Calculated properties

| Formula | Symmetry | Case | Method | Remark | Result |
|---|---|---|---|---|---|
| C | Fd-3m | O on C's site next to a vacancy of C, in its lowest form at each charge | DFT-HSE06 | the spin is unsure | defect level E(0/-1) − Ev, hydrostatic strain with ΔV/V₀ = -1.5% 3.088 eV; defect level E(0/-1) − Ev, hydrostatic strain with ΔV/V₀ = +1.5% 2.933 eV; Ev-referenced 0/-1 charge-state transition energy at -2% biaxial strain in the (001) plane, most favourable orientation 2.861 eV; Ev-referenced 0/-1 charge-state transition energy at +2% biaxial strain in the (001) plane, most favourable orientation 2.476 eV; defect level E(0/-1) − Ev in the most stable orientation, uniaxially stressed along [110] to -1% strain 2.902 eV; defect level E(0/-1) − Ev in the most stable orientation, uniaxially stressed along [110] to +1% strain 2.853 eV |
| amorphous 1:3:2 indium-gallium-zinc oxide | - | O atom (bonded to 2 In and 2 Zn; 2.87 Å from the defect) at an O vacancy (charge +2; the missing O was bonded to 1 In and 2 Ga; nearest metals In at 2.2 Å, Ga at 2.4 Å, Ga at 2.8 Å, Ga at 2.9 Å and Zn at 3.0 Å) | DFT-r2SCAN | not checked against measurements; a learned potential made the glass; without the cell's charged background, about 0.2 eV higher per unit of positive charge; with the core hole its sign may differ | initial-state ΔBE(O 1s) vs. the O mean in the defect-free film -0.30 eV; change in the atom's initial-state O 1s binding energy on introducing the defect 0.23 eV |
| β-Si3N4(0001) with 6.0 NH2/nm² and 6.0 NH/nm² | - | those unreacted N-H bonds that were held in place (23 per cell) around the step N-H* + SiMe3Cl → N-SiMe3* + HCl, lateral cell size 1.5 nm² | finite-field PBEsol | not checked against measurements; the product may have lower forms; each bond is taken as a local mode | summed IR stretch intensity (after the step, E ⊥ surface) 218 km/mol |
| amorphous SiBCN network in which 8% of the atoms are hydrogen (simulation cell Si28B24N54C8H10) | - | reaction Si-N + CH3OH → Si-OCH3 + H-N of one molecule with one Si-N bond, mean from a sample of 3 typical bonds | PBE0-D3(BJ) on r2SCAN+rVV10 geometries | barely checked against measurements; the glass is a bond-switching model; this glass's gap and easiest reactions may be those of defects; probably about 0.2 eV too low, to judge by coupled cluster on molecules; many such bonds gave no path; at some sites the attacked bond doesn't fully break | TS energy (relative to the isolated molecule and bare glass) 2.60 eV; barrier height from the molecule's lowest-energy configuration adjacent to the bond 2.73 eV |
| Zn/O co-substituted zinc-blende Al0.67Sc0.33N with cation-site Zn and anion-site O fractions of 4.17% and 4.17% respectively | - | fully relaxed, single Al30Sc16Zn2N46O2 SQS | r2SCAN+rVV10 | - | V per cation 23.34 Å3 |
| single tantalum adatom on tungsten (110) subjected to 3% in-plane biaxial compression | - | - | r2SCAN+rVV10 | not checked against measurements | adatom migration barrier for hopping in the most favourable direction 0.711 eV |
| isolated W adatom at the B-type step (triangular microfacet) on Mg(0001) | - | - | transition-state theory on r2SCAN+rVV10 | this method missed its lab check on barriers; the search for paths was incomplete; the adatom is metastable, as it's lower once it enters or rearranges the surface; a saddle lies slightly off the traced path; functionals disagree on its spin; the prefactor is assumed, and may be tenfold off; only a scale, as the barrier is under 3 kT | step-edge exchange rate per path for adatom descent at 25 °C 8.9e+11 s⁻¹; step-edge exchange rate per path for adatom descent at 100 °C 9.4e+11 s⁻¹; step-edge exchange rate per path for adatom descent at 250 °C 1e+12 s⁻¹; step-edge exchange rate per path for adatom descent at 400 °C 1e+12 s⁻¹ |
| alpha-aluminum(III) oxide | R-3c | Be substitutional on Al, charge +2, spin 3/2, about C3 symmetry, nucleus: Al with 6 O at 1.85 to 1.97 Å, 1.92 Å from the atom with the most spin, mean of 3 alike | DFT-HSE06 | the isotropic part lacks core polarization | smallest-magnitude principal component of A(²⁷Al) -4.72 MHz; intermediate-magnitude principal value of the ²⁷Al hyperfine tensor -5.84 MHz; largest-magnitude principal value of the ²⁷Al hyperfine tensor -6.12 MHz |
| gaseous Ta(CH3C(O)O)(CH3)3Cl | - | - | ωB97X-D3(BJ) | - | dipole moment μ 3.96 D |
| the reaction Ru(tmm)(CO)3* → Ru(CH2C(CH)CH2)(CO)3* + H* on Ru(10-15) precovered with 8.9 CO per nm² | - | 1.69 nm² cell, tmm: trimethylenemethane | harmonic transition-state theory on rev-vdW-DF2 | this method missed its lab check on clean surfaces' barriers; may be too fast, as any rise to the separated fragments isn't counted | log10(reaction probability per collision from the gas) at 300 °C, site blocking by the layer ignored 0.0 |
| gaseous SOF3 | - | name: trifluorooxosulfur | binary-encounter-Bethe (BEB) theory on G0W0 levels//ωB97X-D3(BJ) | this method missed its lab check | maximum total electron-impact ionization cross section 7.49 Å² |
| gold dialuminide | Fm-3m | P at a vacancy trap on the Al sublattice, P with 4 Au and 6 Al neighbors, including Al vacancy formation, chemical potentials from gaseous P2 for P and the pure element for Al | r2SCAN+rVV10 on rescaled r2SCAN geometries | not checked against measurements | heat of solution without zero-point correction 0.16 eV; solution energy including r2SCAN zero-point energy 0.18 eV |
| bare Ge(100), with buckled dimers (p(2×2)) | - | surface Ge atom (bonded to 3 Ge, and to Si of the adsorbate; 0.5 Å below the adsorbate-free surface's top heavy atom) beside reacted Si2Cl6 (split into Cl5Si2 (on Ge) and Cl (on Ge)), coverage 0.78 per nm² | PBEsol ΔSCF on r2SCAN+rVV10 geometries | its lab check passed, but had no case like this; a 3p hole stands in for the 3d one; other products may be lower | Ge 3d5/2 core-level binding energy (CLBE, from the surface's pre-adsorption vacuum level, aligned to one measured peak) 33.95 eV; germanium 3d5/2 core-electron binding energy shift (ΔCEBE) from the same level in the substrate 0.13 eV |
| O vacancy with one H inside, in amorphous InSiO (cation ratio In:Si = 5:1) | - | averaged over sites, EF = CBM, ½O2 and ½H2 references | HISS | a learned potential made the glass; not checked against measurements; some of its traps are shallow in r2SCAN, and may ionise in a larger cell; at some sites another trap is over 1 eV lower | defect formation energy, q = -1 4.96 eV |
| Ni on the Al site at the coincidence interface between RuAl(110) and O-terminated α-quartz SiO2(0001) | - | substituting on the most open Al site, one solute atom per 1.26 nm², matched at 10:6 surface cells, rotated by 0°, SiO2 strained by 1.1% and -1% | DFT-r2SCAN | not checked against measurements; an idealized interface, with no sites tried inside the SiO2; the partner has distorted; the host has moments that may be an artifact; the interface was relaxed in a higher electronic state | solute binding energy relative to a substitutional site in bulk RuAl, negative if bound 0.31 eV |
| (CH3)2NNH2 adsorbed on Mo(110) precovered with 5.3 Br per nm² | - | 1.12 nm² cell | rev-vdW-DF2 | this method missed its lab check on clean surfaces | surface binding energy of the adsorbate, Eb (negative if bound) -1.10 eV; adsorption energy penalty vs. the clean surface (positive = weaker binding) 0.68 eV |
| free-standing (001) slab of monoclinic (P21/c) ZrO2 with 6 cation layers | - | 2×1 lateral cell (54 Å²), no adsorbates, 1 substitutional Si at Zr sites, dopants in the subsurface cation layer | r2SCAN+rVV10 | not checked against measurements; the k-mesh can miss a band edge | E_vac − E_VBM at the surface closest to the dopants 7.86 eV; IE (face away from the dopants) 8.11 eV; EA (surface nearest the dopants) 3.75 eV; electron affinity χ on the far side of the film 4.01 eV; calculated electronic band gap (counting any surface states) 4.10 eV |
| H transfer from adsorbed Si3H8 to the surface, leaving adsorbed SiH3SiH2SiH2, on Si-terminated C54-TiSi2(111) already bearing 3.7 N(CH3)2 per square nanometer | - | simulation cell of 1.36 nm² in the surface plane | harmonic transition-state theory on r2SCAN+rVV10//rev-vdW-DF2 | the same calculation in rev-vdW-DF2 missed its lab check on clean surfaces' barriers; the surface itself rearranges; the layer rearranges into a higher form than its reference, and a lower one may exist; any barrier to entering the layer is left out | log10(reaction probability per collision from the gas) at 300 °C, site blocking by the layer ignored -10.7 |
| Al[N(CH3)2]3 adsorbate on the Al-terminated Ni2Al3(10-11) slab | - | - | rev-vdW-DF2 | this method missed its lab check | surface binding energy of the adsorbate, Eb (negative if bound) -3.16 eV; formation energy w.r.t. Al(s) + CH4(g) + NH3(g) + H2(g) 1.81 eV |
| a free-standing (011) film of 8 cation layers cut from polar orthorhombic (Pca21) ZrO2 | - | polar axis c, with 3 × (O replaced by 2 F) on each face per 38 Å² cell | r2SCAN+rVV10 | not checked against measurements | mean d(M–F_2c) at the P⁻ surface 2.16 Å; mean QTAIM charge of F coordinated by 2 cations at the negative-polarization surface -0.78 e |
| amorphous 3:2:1 indium-gallium-zinc oxide | - | O atom (bonded to 2 In and 2 Ga; 2.68 Å from the defect) at an O vacancy holding two H (charge +2; as one H on metal and a hydroxyl; the missing O was bonded to 2 In and 2 Ga; nearest metals Ga at 1.7 Å, In at 2.3 Å, In at 2.4 Å, Ga at 2.6 Å and In at 3.5 Å) | HSE06 on r2SCAN geometries | such values missed their lab check; a learned potential made the glass | ¹⁷O quadrupolar coupling constant C_Q 3.75 MHz |
| Ir(100) + 6.8 Cl/nm² (adsorbed on the bare surface) | - | reaction HCl(g) → Cl(surface) + 1/2 H2(g), lateral cell area of 1.18 nm² | r2SCAN+rVV10 | this method missed its lab check | coverage-averaged reaction energy, 0 → this coverage -1.35 eV |
| amorphous InGaZnO4 slab bearing 6.9 OH per square nanometer of surface | - | band of the Mo-Cl stretch of Cl bonded to Mo (mixed with the In-O stretch of OH bonded to Ga and In; one mode per cell) at the reacting site before the step O-MoO2Cl* + H2O → O-MoO2(OH)* + HCl (earlier: MoO2Cl2 binds at O-H and loses Cl as HCl), lateral cell size 1.2 nm² | r2SCAN+rVV10 | such values missed their lab check in r2SCAN+rVV10; one small patch, and a learned potential made the glass; less sure, as it couples to atoms that were held | harmonic wavenumber 398 cm-1; harmonic frequency with H replaced by D 391 cm-1 |
| P occupying a lattice site of Si with additional H near the interface between a film of HfSiO4 and its Si(001) substrate | - | in the silicon, 3.2 Å away from interface 1 with HfSiO4, top (001) face | DFT-r2SCAN | one site in one model; not checked against measurements | BE relative to gas-phase atomic H (EF = (EC + EV)/2 of Si, positive = favorable binding) 1.87 eV; dissociation energy to release a free H atom with the Fermi level at the CBM of Si (positive if bound) 2.25 eV |